Formula	Symmetry	Case	Theory	Remark	Result
MnCl2(10-14)	-	reaction Mn(HCOO)2* → Mn vacancy + Mn(HCOO)2(g) at a top Mn atom (originally bonded to 5 Cl), 1.58 nm² cell	ωB97M-V//r²SCAN+rVV10	not checked against measurements	desorption energy of the etching product 3.13 eV
an extra C atom in amorphous Ta50Si20N30	-	in one cell, at the highest saddle of the easiest endless path, with nearby atoms Si 1.89, Si 1.90, Ta 2.12, Ta 2.17, Ta 2.34 Å away, without zero-point energy	r2SCAN	not checked against measurements; for H in metallic glasses such barriers are mostly above the measured ones; a learned potential made the glass	Ea,perm per atom (diamond reference) 2.17 eV
Hf(NMe2)4 adsorbed on hydroxylated monoclinic ZrO2(001), with 7.5 bridging OH per nm²	-	coverage 0.93 per nm², reacted: HfC8H26N4 (with H2 from the surface, on O)	ωB97M-V//r²SCAN+rVV10	not checked against measurements; other products may be lower	reactive adsorption energy from the gas (negative if exothermic) -3.38 eV
NiSi (nickel silicide)	Pnma	MnP structure type (b < a < c), uniform triaxial tension	r2SCAN	-	lowest phonon frequency at 6% mean linear strain (small-supercell wavevectors, translational modes excluded, negative if imaginary) 2.70 THz
W(110)-(2×1)-O surface, 0.5 ML O in threefold hollows	-	band of the Si-O stretch of O bonded to Si and three W (mixed with the symmetric W-O stretch of O bonded to Si and three W; one mode per cell) at the reacting site after the step SiMe3(NMe2) → SiMe3* + NMe2*, 1.1 nm² supercell	r²SCAN+rVV10	not checked against measurements; the product may have lower forms	IR intensity per cell from the dynamic dipole normal to the surface 82 km/mol
heavily V-doped ZnO (P6₃mc) at a doping level of 5.9×10²⁰ cm⁻³ (1.39% of Zn replaced)	-	periodic charge-neutral doping, pristine r2SCAN lattice constants, SOC not included	r2SCAN	the same calculation in HSE06 missed its lab check	EF relative to the VB edge 2.109 eV; increase in the optical gap ΔEg,opt 0.962 eV; electron optical effective mass 0.400 mₑ; plasma energy Ep without background dielectric screening 1.42 eV
amorphous In-Ga oxide (In:Ga = 1:2)	-	O atom (bonded to 3 Ga; to 1 In and 3 Ga without the defect; 2.59 Å from the defect) at an O vacancy holding one H (charge -1; as H on metal; the missing O was bonded to 2 In and 1 Ga; nearest metals In at 1.6 Å, Ga at 1.8 Å, In at 2.5 Å, Ga at 3.1 Å and Ga at 3.3 Å)	HSE06 on r²SCAN geometries	such values missed their lab check; a learned potential made the glass; metals trap two of the electrons, and in HSE06 such forms are almost never as stable as charge +1	¹⁷O quadrupolar coupling constant C_Q 3.94 MHz
α-quartz O2Si	P3221	tin-phosphorus pair (SnSi–PSi), charge 0, spin 1/2, about C1 symmetry, nucleus: O with 1 Si at 1.59 Å and 1 Sn at 1.96 Å, 1.96 Å from the atom with the most spin	HSE06	-	¹⁷O A-tensor eigenvalue of smallest magnitude -49.6 MHz; intermediate-magnitude principal value of the ¹⁷O hyperfine tensor -49.8 MHz; largest-magnitude principal value of the ¹⁷O hyperfine tensor -75.8 MHz; core-polarisation term of the isotropic ¹⁷O HFCC 5.91 MHz
O vacancy near the amorphous HfO2/amorphous Al2O3 interface	-	1.9 Å deep in the a-HfO2 layer measured from interface 1, bonded to 3 Hf	r2SCAN	one site in one model; a metastable level in HSE06; the glass itself may hold the carrier; the same calculation in HSE06 missed its lab check	0/-1 trap level above the valence band edge of amorphous HfO2 3.51 eV; -1/-2 trap level above the valence band edge of amorphous HfO2 3.74 eV
gaseous MnEt(CO)5	-	name: pentacarbonyl(ethyl)manganese	binary-encounter-Bethe (BEB) theory on Hartree-Fock orbitals with an ωB97M-V threshold	not checked against measurements; its ionization threshold is unsure	total electron-impact ionization cross section at 70 eV 20.9 Å²; total electron-impact ionization cross section at 100 eV 21.5 Å²; total electron-impact ionization cross section at 200 eV 18.5 Å²; total electron-impact ionization cross section at 500 eV 11.7 Å²; total electron-impact ionization cross section at 1000 eV 7.28 Å²
Si(111) surface capped with one H per outermost atom and then modified by adding HF at an areal density of 3.5 nm⁻²	-	recoil ejection of F from the surface, PKA: F with 1 F–Si bond to the surface, depth from topmost atom: 0.28 Å, E_PKA = 4.66 eV, direction: outward normal, cell: 1.15 nm², temperature: 0 K, one trajectory	r²SCAN molecular dynamics	may be off, as the trajectory didn't conserve energy well	net potential-energy increase ΔEp after 8.06 fs 0.82 eV; net potential-energy increase ΔEp after 17.01 fs 1.71 eV; net potential-energy increase ΔEp after 36.51 fs 1.98 eV; net potential-energy increase ΔEp after 56.01 fs 3.12 eV; net potential-energy increase ΔEp after 146.01 fs 4.14 eV; net potential-energy increase ΔEp after 285.51 fs 3.45 eV
gaseous Cr(CO)4	-	name: tetracarbonylchromium	CCSD(T)//ωB97X-D3(BJ)	a large triples correction; a ground state's spin is unsure	adiabatic ionization energy 7.12 eV
clean Pt(111) surface	-	surface Pt atom (bonded to 9 Pt, and to Cl of the adsorbate; 0.1 Å above the adsorbate-free surface's top heavy atom) beside reacted ClF3 (split into ClF (on Pt) and 2 × F (on Pt)), surface concentration Γ = 0.94 nm⁻²	r²SCAN on r²SCAN+rVV10 geometries	other products may be lower	ground-state Bader charge of Pt 0.09 e; Q_Bader of Pt (final state, incl. core-hole charge) 0.12 e
H interstitial near the a-Al2O3/β-Ga2O3(-201) interface	-	4.7 Å into the amorphous Al2O3 from interface 1, bonded to 1 O at charge +1, bonded to 2 Al at charge -1, Fermi level at the VBM of β-Ga2O3, against H2 molecules	r2SCAN	one site in one model; its depth differs with its charge; not checked against measurements	formation energy for a defect charge of +1 -3.05 eV
reaction Ti(N(CH3)2)4(g) + 2 SiH4(g) → TiSi2(s) + 2 HN(CH3)2(g) + 2 CH3NCH2(g) + 4 H2(g)	-	-	rev-vdW-DF2	this method missed its lab check, putting depositions too far uphill	E_elec(products) − E_elec(reactants) 2.11 eV; reaction Gibbs energy at 200 °C with all gaseous species at partial pressures of 1 bar -1.19 eV; reaction Gibbs energy at 300 °C with all gaseous species at partial pressures of 1 bar -1.82 eV; reaction Gibbs energy at 400 °C with all gaseous species at partial pressures of 1 bar -2.46 eV
diamond-cubic Ge	Fd-3m	vacancy of Ge next to interstitial F, at the measured lattice, charge -1, spin 1, about Cs symmetry, nucleus: Ge with 4 Ge at 2.45 to 2.47 Å, 4.17 Å from the atom with the most spin, mean of 2 alike	PBEsol on HSE06 geometries	the ground state is unsure; probably depends on the cell's size; not a gapped ground state in this method	net unpaired spin inside the atomic Voronoi polyhedron 0.032 electrons
beta-Ga2O3	C2/m	Fe on Ga's site, octahedral Ga site, charge +1, 2 unpaired electrons, no free-carrier scattering, 1e20 defects/cm³	PBEsol (partly with r²SCAN force constants) + T-matrix and Boltzmann transport	the same calculation in r2SCAN missed its lab check on dopants that give free carriers; leaves out scattering by the defect's spin or reorientation; the change in the bonds probably reaches beyond the atoms calculated; the longest shear waves are probably too slow; sensitive to a small gap between the defect's levels	average inverse relaxation time for phonon-defect scattering at 1 THz (mass term only) 0.0036 ns⁻¹
the second intermediate in the aqueous cleavage of the Si-Ge bond of SiH2-Ge on an edge of a ten-atom cage cut from silicon and capped with H, as on a (100) face, with Si elsewhere (a cluster model of SiGe) by HF	-	3 further explicit waters, etchant at 1 mol/L, associative path; at this point: with the bond broken and a new group on the center	B3LYP-D4/C-PCM	-	d(Si–Ge) for the bond to the leaving group 3.563 Å; internuclear separation R(Si–F) of the new bond 1.665 Å; entering group–reaction centre–leaving group bond angle 164 degrees
bilayer of GaSe-type Ga2SeTe (Te-Ga-Ga-Se from the bottom) on SnSe2 midway between AbC AbbA and AbC BccB stacking	-	sites labeled bottom to top, uppercase for anions and lowercase for cations, strained to the same lattice parameter	rev-vdW-DF2	not checked against measurements; rough, as the gap is nearly or fully closed; sensitive to the choice of valence shells	energy relative to AbC AbbA stacking 25.01 meV per unit cell; vertical separation between the closest atomic planes of neighboring layers 3.317 Å
stack of MoS2, MoS2 and WS2 (bottom to top) in AbA BcB CbC stacking	-	sites labeled bottom to top, uppercase for anions and lowercase for cations, strained to the same lattice parameter	optB86b-vdW	not checked against measurements; this method probably binds layers somewhat too strongly	per-interface interlayer cohesive energy 25.27 meV/Å^2
anatase TiO2(101) fluorinated to 10.3 F per nm²	-	reaction Ti* + 4 F* + 3 H(Me2amd)(g) → Ti vacancy + TiF(Me2amd)3(g) + 3 HF(g) (Me2amd = N,N'-dimethylacetamidinate) at a top Ti atom (originally bonded to 4 O and 2 F), surface unit cell of 1.16 nm²	ωB97M-V//r²SCAN+rVV10	r2SCAN+rVV10 missed its lab check on which materials etch	energy change of the overall reaction per etched atom 5.32 eV
Si vacancy near the interface of a SiO2 layer on 4H-SiC(1-100)	-	on the 4H-SiC side, 3.8 Å from interface 2, site with 4 C nearest neighbors	HSE06	one site in one model; the defect moves or rebonds away from this site	integrated spin density in charge state +2 0.00 μB; shortest C–C internuclear distance across the vacancy with defect charge q = +2 1.51 Å
argutite (GeO2)	-	silicon-aluminum pair (SiGe–AlGe), minimum-energy configuration at every charge state	HSE06	not checked against measurements	Ω_rel at q = 0 -4.0 Å^3
the reaction SiFCH3* → CH3* + SiF* on Si/Ti-terminated Ti5Si3(0001)	-	-	harmonic transition-state theory on RPBE//rev-vdW-DF2	the program warned about an electronic state	200 °C forward rate constant, log10(k/s⁻¹) -1.3; 300 °C forward rate constant, log10(k/s⁻¹) 1.5; 400 °C forward rate constant, log10(k/s⁻¹) 3.4; 300 °C reverse rate constant per site at unit coverages, log10(k/s⁻¹) -0.1